First-principles data

formula & space group & case & method & substitutional energy [eV] \\
\hline
Ba3SrNb2O9 & P-3m1, No. 164 & Si substituting for O (6-fold site), 1-in-18 replacement & r²SCAN & 8.84 \\
ScNb2Al & P4/mmm, No. 123 & Mg substituting for Sc, 1-in-8 replacement & PET-OMAD-S (machine-learned potential) & 0.76 \\